GaCaSi (Pmmm) by r2SCAN -> atomic volume 21.4 A^3/atom
Cu3Rh2 (I4/mmm) by HSE06 (remark: doubtful) -> magnetic moment per atom 0.46 μB per atom